Calculated properties

## the first transition state in the aqueous cleavage of the Si-Sb bond of SiH2(OH)-SbH2 (a cluster model of antimony-doped silicon) by water (helped by H3PO4), 3 further explicit waters, etchant at 1 mol/L, direct path with no adduct; at this point: Si-O forms, Si-Sb breaks and H transfer
B3LYP-D4/C-PCM results
Si–Sb(leaving group) distance: 3.118 Å
imaginary frequency magnitude: 50 cm^-1
internuclear distance of the nascent Si–O bond: 1.740 Å
angle θ between the incipient bond and the bond to the leaving group (LG): 178 °